SiGe (F-43m) with Bi on 1.56% of the Ge sites (3.7×10²⁰ cm⁻³), ordered alloy, periodic array of neutral dopants, at the undoped r2SCAN lattice, no spin-orbit coupling by LAK on r2SCAN geometries (remark: not checked against measurements) → Fermi level above the conduction band edge (undoped host with as many electrons in rigid bands) 0.145 eV, density of states at the Fermi level (undoped host with as many electrons in rigid bands) 3.9e+21 per eV per cm³
gaseous CH2C≡CH, name: propargyl radical by binary-encounter-Bethe (BEB) theory on Hartree-Fock orbitals with an ωB97M-V threshold (remark: not checked against measurements) → electron energy at the peak of the ionization cross section 72 eV
elementary step N₂H₄* + Cl* → NH₂NH* + HCl* on Mo(321) by rev-vdW-DF2 (remark: this method missed its lab check; only an estimate, as no saddle converged) → activation barrier from the separately adsorbed reactants 2.03 eV
β-Si₃N₄ (0001) with surface densities of 6.0 nm⁻² for NH₂ and 6.0 nm⁻² for NH, Cl atom (in Cl4H5HfN3Ta; bonded to Ta; Cl-Ta 2.40 Å) of the adsorbed product of the step Hf-N-H* + TaCl5 → Hf-N-TaCl4* + HCl (earlier: HfCl4 binds at N-H and loses Cl as HCl, then NH3 replaces the grafted group's Cl with NH2, releasing HCl (three times)), θ = 0.67 nm⁻² by PBEsol ΔSCF on r2SCAN+rVV10 geometries (remark: not checked against measurements; the product may have lower forms) → core-level Cl 2p3/2 binding-energy shift (relative to Cl bonded to Ta in gaseous TaCl5, the mean over its unlike such atoms) -4.66 eV
NiAl(110) with 1.1 chlorine atoms per square nanometre on the terrace, etch step *NiCl + *Cl → NiCl2(g) (the Ni is an adatom, and takes Cl from the terrace), in-plane supercell area: 0.92 nm2 by r2SCAN+rVV10 (remark: not checked against measurements; a structure isn't fully relaxed; the saddle may be that of another motion) → reverse barrier (from the adsorbed products) 0.19 eV
gaseous NiCp2, 10 Pa in N₂ carrier gas at 100 Pa by unimolecular rate theory on r2SCAN-D4//PBE0-D3(BJ) (remark: the same calculation in ωB97M-V missed its lab check on main-group rates) → log10 of an upper bound on the total one-step unimolecular decomposition rate in s⁻¹ (100 °C) -31.5, log10 of an upper bound on the total one-step unimolecular decomposition rate in s⁻¹ (200 °C) -20.6, log10 of an upper bound on the total one-step unimolecular decomposition rate in s⁻¹ (300 °C) -13.5, log10 of an upper bound on the total one-step unimolecular decomposition rate in s⁻¹ (400 °C) -8.5, temperature at which an upper bound on the total one-step unimolecular decomposition rate reaches 0.01 s⁻¹ 600 °C
t-phase HfO₂ (space group P42/nmc) with 6.25 cation% In and 6.25 cation% Nb, cell and ions relaxed to zero stress, single Hf₂₈In₂Nb₂O₆₄ SQS cell by DFT (LDA) (remark: the same calculation in r2SCAN+rVV10 missed its lab check; the tetragonal cell is distorted, and is tetragonal only on average) → energy relative to the polar Pca21 phase 61.1 meV per formula unit
SiBr₂CH₃* dissociation to CH₃* + SiBr₂* on Si-terminated TiSi₂ (C54) (111) by optB88-vdW//rev-vdW-DF2 (remark: the same calculation in rev-vdW-DF2 missed its lab check) → activation barrier from the adsorbed reactant 0.96 eV
elemental silicon, zinc-vacancy complex, net magnetization 0 μB (q = 0), 1 μB (q = -1) by HISS (remark: it has rearranged away from the named sites; such values missed their lab check) → vertical emission energy if radiative (electron capture at charge 0) 0.52 eV, vertical photoionization energy (electron release from charge -1) 0.93 eV, vertical emission energy if radiative (hole capture at charge -1) 0.48 eV, vertical photoionization energy (hole release from charge 0) 0.90 eV
electron-impact ion-pair formation from gas-phase CF₃OCH₃ yielding CF₃⁻ and rearranged OCH₃⁺, parent molecule: methyl trifluoromethyl ether by r2SCAN-D4//ωB97X-D3(BJ) (remark: not checked against measurements) → thermochemical threshold energy at 0 K 10.03 eV
OH-functionalized amorphous SiO₂ at 4.1 OH/nm², etch step (*O)2Si(OH)2 + H2O(g) + H2O(g) → (*O)Si(OH)3 + *OH + H2O(g) (H2O breaking the Si-O back bond, with a second H2O as the proton's relay; once the site has reacted with 1 H2O), scission of the 1.63 Å bond at the Si with starting Si-O bonds of 1.61, 1.63, 1.63 and 1.63 Å, in-plane cell area 1.45 nm² by r2SCAN+rVV10 (remark: one patch of a glass that a learned potential made; one site of one small amorphous model; the surface is metastable, as it has a lower form; so low a frequency is only rough) → lower bound on the transition state's imaginary frequency 115 cm-1
uncharged aqueous species [NiCl₃(H₂O)₃], geometry: octahedral, multiplicity: 2 by ωB97M-V/SMD//B3LYP-D4 with no outer waters (remark: spin-contaminated) → lowest Wiberg bond order from Ni to Cl 0.41, highest Wiberg bond order from Ni to Cl 0.51, lowest Wiberg bond order from Ni to water 0.16, highest Wiberg bond order from Ni to water 0.20